First-principles data

According to DFT-r2SCAN, an O atom (bonded to 1 In and 2 Zn; 3.01 Å from the defect) at an O vacancy (charge 0; the missing O was bonded to 1 Ga and 2 Zn; nearest metals Zn at 1.5 Å, Ga at 1.7 Å, Zn at 1.9 Å, Zn at 3.2 Å and Zn at 3.5 Å) in InGaZnO₄ (amorphous, quench rate = 3 K/ps) (remark: such values missed their lab check; a learned potential made the glass) has a nuclear quadrupole coupling constant C_Q of ¹⁷O of -2.88 MHz and a ηQ of 0.71.